With RPBE on r²SCAN geometries, we obtain for the recoil ejection of HfF from the surface of fluorinated monoclinic HfO2(001), with 7.6 bridging F per nm², then modified (O replaced by 2 F: 0.9 per nm²) (kick along the outward normal to the group HfF as a whole, which has 3 Hf-O and 3 Hf-F bonds to the surface and whose Hf lies 1.70 Å below the highest atom, 1.06 nm² cell at 0 K) (remark: not checked against measurements) an E_removal (neutral HfF to infinite separation, unrelaxed) of 18.20 eV.
Calculations on the complex formed by La substituting for Hf and Ta substituting for Hf in ordered Hf0.5Zr0.5O2 (space group Pc, monoclinic) (ordered alloy, lowest-energy configuration for each charge state) with HSE06 (remark: the supercell may bias an open shell's anisotropy; not checked against measurements) yield a (0/-1) charge transition level above the VBM at -1.5% hydrostatic volume change of 4.903 eV, a (0/-1) charge transition level above the VBM at +1.5% hydrostatic volume change of 4.811 eV, a (0/-1) charge transition level above the VBM at -2% biaxial strain in the (001) plane of 4.873 eV, a (0/-1) charge transition level above the VBM at +2% biaxial strain in the (001) plane of 4.868 eV, an ε(0/-1) − E_VBM under [100] uniaxial stress at -1% strain of 4.822 eV and an ε(0/-1) − E_VBM under [100] uniaxial stress at +1% strain of 4.881 eV.
Calculations on the complex formed by Sn substituting for Si and a vacant O site in α-quartz SiO2 (ground-state structure at each charge state q) with DD-r²SCAN (remark: not checked against measurements) yield a relaxation volume in charge state 0 of 3.5 Å^3, a dE_f/dε for biaxial strain in the (001) plane, tension positive, q = 0 of -9 meV/%, a rate of change of the formation energy with uniaxial-stress tensile strain along [100], q = 0, lowest value over orientations of -13 meV/% and a strain derivative of the defect formation energy for uniaxial stress along [100] (tensile strain positive), charge state 0, maximum over defect orientations of 0 meV/%.
Calculations on a C atom (in C4H10AlO; bonded to 3 H and Al) of reacted AlMe2(OiPr) (split into C4H10AlClO (with Cl from the slab, with no bond to the surface) and CH3 (on Ge)) on Si0.5Ge0.5(100)(2×1) surface with one chlorine atom bonded to each end of every dimer (adsorbed at an areal density of 0.82/nm²) with PBEsol ΔSCF on r²SCAN+rVV10 geometries (remark: its lab check passed, but had no case like this; one random arrangement of the alloy; other products may be lower) yield an E_B(C 1s) (adsorbate-free surface E_vac = 0, calibrated to one experimental line) of 289.16 eV.
With harmonic transition-state theory on optB88-vdW//rev-vdW-DF2, we obtain for the reaction CO2* → CO* + O* on Al-terminated RuAl(100) precovered with 11.2 CO per nm² (lateral cell area: 1.07 nm²) (remark: the same calculation in rev-vdW-DF2 missed its lab check on clean surfaces' barriers; an adsorbed state may be short-lived; the layer rearranges into a higher form than its reference, and a lower one may exist) a log10 of the forward rate constant in s⁻¹ at 200 °C of 0.3, a log10 of the forward rate constant in s⁻¹ at 300 °C of 2.1 and a log10 of the forward rate constant in s⁻¹ at 400 °C of 3.4.
With PBEsol on r²SCAN geometries, we obtain for lithium impurity atoms dissolved in V2N (space group P-31m, trigonal) (chemical-potential range limited by precipitation of the pure elements or by vacancies forming spontaneously, without other compounds as competing phases) (remark: the same calculation in r2SCAN missed its lab check; this route is in doubt) an equilibrium activation energy for diffusion by the V vacancy mechanism, relative to its most stable site (V-rich limit) of 5.58 eV and an equilibrium E_a for V-vacancy-assisted diffusion from the ground-state site, N-rich of 3.90 eV.
With r²SCAN on HSE06 geometries, we obtain for Ni on Sn's site in rutile SnO2 (space group P42/mnm) (charge -2, spin 1, about D2h symmetry, nucleus: Ni with 6 O at 2.08 to 2.09 Å, part of the defect and with the most spin) (remark: not checked against measurements) a ⁶¹Ni quadrupole coupling constant of -3.76 MHz.
Calculations on the reaction As-As + HF → As-F + H-As of one molecule with one As-As bond in amorphous As2Se3 network (reacting bond 2.55 Å long, chosen for a low transition-state energy, attacked atom As bonded to 2 Se and 1 As, leaving atom As bonded to 2 Se and 1 As, angles 101° and 103° to the bond) with r²SCAN on r²SCAN+rVV10 geometries (remark: not checked against measurements; a learned potential made the glass) yield a reactant complex energy with respect to the isolated molecule and the empty glass of -0.34 eV.